DFT results

DFT-r2SCAN predicts that columbite-type CdNb2O6 has a free energy of adsorbed OH of 2.02 eV, an overpotential of oxygen evolution of 0.90 V, a free energy of the step from OH to O of 2.13 eV and a distance from 1.6 eV of the free energy of the step from OH to O of 0.53 eV.
r2SCAN+U predicts that CaCoGe2O6 (C2/c) has a free energy of adsorbed OH of 0.79 eV, an overpotential of oxygen evolution of 0.82 V, a free energy of the step from OH to O of 2.05 eV and a distance from 1.6 eV of the free energy of the step from OH to O of 0.45 eV.
r2SCAN+U gives CaFe3Ti4O12 (Im-3) a free energy of adsorbed OH of -0.04 eV, an overpotential of oxygen evolution of 0.76 V, a free energy of the step from OH to O of 1.30 eV and a distance from 1.6 eV of the free energy of the step from OH to O of 0.30 eV.
r2SCAN+U gives BaCo3(P2O7)2 (P21/c) a free energy of adsorbed OH of 1.70 eV, an overpotential of oxygen evolution of 0.82 V, a free energy of the step from OH to O of 2.05 eV and a distance from 1.6 eV of the free energy of the step from OH to O of 0.45 eV.
r2SCAN+U gives α-MnMoO4 (C2/m) a free energy of adsorbed OH of 1.34 eV, an overpotential of oxygen evolution of 0.87 V, a free energy of the step from OH to O of 2.10 eV and a distance from 1.6 eV of the free energy of the step from OH to O of 0.50 eV.
r2SCAN+U predicts that Fe2P2O7 (P21/c) has a free energy of adsorbed OH of 0.78 eV.
r2SCAN+U gives Fe2Ge3O8 (C2/m) a free energy of adsorbed OH of 0.09 eV, an overpotential of oxygen evolution of 1.23 V, a free energy of the step from OH to O of 2.46 eV and a distance from 1.6 eV of the free energy of the step from OH to O of 0.86 eV.
r2SCAN+U gives BaNd2CoO5 (Immm) a free energy of adsorbed OH of 0.08 eV, an overpotential of oxygen evolution of 0.58 V, a free energy of the step from OH to O of 1.81 eV and a distance from 1.6 eV of the free energy of the step from OH to O of 0.21 eV.
r2SCAN+U predicts that pseudobrookite-type FeTi2O5 has a free energy of adsorbed OH of 0.11 eV, an overpotential of oxygen evolution of 0.78 V, a free energy of the step from OH to O of 1.38 eV and a distance from 1.6 eV of the free energy of the step from OH to O of 0.22 eV.
r2SCAN+U predicts that BaV4O9 (P2/c) has a free energy of adsorbed OH of -0.29 eV, an overpotential of oxygen evolution of 1.39 V, a free energy of the step from OH to O of 0.62 eV and a distance from 1.6 eV of the free energy of the step from OH to O of 0.98 eV.